Computed values

Au3AsS3Te in R3m, on the lattice of Ag3AsS3Te
functional: DFT-PBEsol
mean nearest-neighbour (NN) spacing: 2.396 angstrom
mean bond length between the Au site and its 4 nearest neighbours: 2.662 angstrom